Simulation summary

When a neutral W vacancy in WO3 (P63/mcm) (24-atom cell) is calculated with r2SCAN, the total magnetization of the cell is 4 μ_B and the maximum site-projected spin moment is 0.806 μ_B.